Calculated properties

We ran PET-OMat-S (machine-learned potential) on rhombohedral Cd₂Cu₂Pd (R3̄m) and found that its elastic constant C44 is 15.21 GPa, its Poisson's ratio (Hill average) is 0.436, its longitudinal speed of sound in a polycrystal is 3.547 km/s, its transverse speed of sound in a polycrystal is 1.196 km/s and its elastic Debye temperature is 160.1 K. When Sr6CSeCl6 (P4/mmm) is calculated with WC, the elastic constant C44 is 12.24 GPa, the Poisson's ratio (Hill average) is 0.268, the longitudinal speed of sound in a polycrystal is 4.385 km/s, the transverse speed of sound in a polycrystal is 2.470 km/s and the elastic Debye temperature is 265.9 K. When trigonal InAlPBi (P3m1) (on the lattice of InAlPSb) is calculated with SevenNet-l3i5 (machine-learned potential), the elastic constant C44 is 14.87 GPa, the Poisson's ratio (Hill average) is 0.360, the longitudinal speed of sound in a polycrystal is 3.738 km/s, the transverse speed of sound in a polycrystal is 1.749 km/s and the elastic Debye temperature is 191.8 K. When trigonal InNi₂CuSb (P3m1) is calculated with PET-OMat-S (machine-learned potential), the elastic constant C44 is 44.37 GPa, the Poisson's ratio (Hill average) is 0.322, the longitudinal speed of sound in a polycrystal is 4.477 km/s, the transverse speed of sound in a polycrystal is 2.294 km/s and the elastic Debye temperature is 302.2 K. We ran PET-OMat-S (machine-learned potential) on SrAuP (P63/mmc) and found that its elastic constant C44 is 28.48 GPa, its Poisson's ratio (Hill average) is 0.278, its longitudinal speed of sound in a polycrystal is 3.852 km/s, its transverse speed of sound in a polycrystal is 2.136 km/s and its elastic Debye temperature is 246.9 K. When CsRbLi2Te2 (P4mm) is calculated with MACE-MPA-0 (machine-learned potential), the elastic constant C44 is 8.27 GPa, the Poisson's ratio (Hill average) is 0.224, the longitudinal speed of sound in a polycrystal is 2.807 km/s, the transverse speed of sound in a polycrystal is 1.674 km/s and the elastic Debye temperature is 169.1 K. We ran r2SCAN on rhombohedral UCsF₆ (R3̄) (remark: doubtful) and found that its elastic constant C44 is 2.83 GPa, its Poisson's ratio (Hill average) is 0.293, its longitudinal speed of sound in a polycrystal is 2.104 km/s, its transverse speed of sound in a polycrystal is 1.139 km/s and its elastic Debye temperature is 141.1 K. When TaW8 (I4/mmm) is calculated with MACE-MPA-0 (machine-learned potential), the elastic constant C44 is 130.9 GPa, the Poisson's ratio (Hill average) is 0.323, the longitudinal speed of sound in a polycrystal is 5.426 km/s, the transverse speed of sound in a polycrystal is 2.773 km/s and the elastic Debye temperature is 365.1 K.